Task: estimate the r2SCAN result for the (010) surface of TiPtGe<sub>2</sub> (space group Pmc2<sub>1</sub>, No. 26) (t<sub>film</sub> = 12.9 Å).
Answer: specific surface energy 1.41 J m⁻²

Task: estimate the PBEsol result for the (100) surface of Mn<sub>3</sub>Co (space group I4/mmm, No. 139) (t<sub>film</sub> = 6.9 Å) (remark: doubtful).
Answer: specific surface energy 3.53 J m⁻²

Task: estimate the HSE06 result for the (10-10) surface of Cs<sub>2</sub>CaCdI<sub>6</sub> (space group P-3m1, No. 164) (t<sub>film</sub> = 14.3 Å).
Answer: specific surface energy 0.05 J m⁻²

Task: estimate the r2SCAN result for the (100) surface of La2Zn2In (space group P4/mbm) (7.2 Å film).
Answer: specific surface energy 0.96 J m⁻²

Q: What does r2SCAN give for the (110) surface of MgIr<sub>4</sub> (space group I4/m, No. 87) (t<sub>film</sub> = 4.3 Å)?
A: The specific surface energy is 2.72 J m⁻².

Q: What does HSE06 give for the (010) surface of Zr<sub>3</sub>CoBi (space group P2<sub>1</sub>/m, No. 11) (t<sub>film</sub> = 7.9 Å) (remark: doubtful: it includes the strain energy of another functional's geometry)?
A: The specific surface energy is 1.63 J m⁻².

Task: estimate the HISS result for the (110) surface of LiTaCoAl (space group F-43m) (12.5 Å film) (remark: doubtful: it includes the strain energy of another functional's geometry).
Answer: specific surface energy 2.57 J m⁻²

Q: What does r2SCAN give for the (110) surface of Ca2Pd2In3 (space group C2/m) (8.0 Å film)?
A: The specific surface energy is 1.02 J m⁻².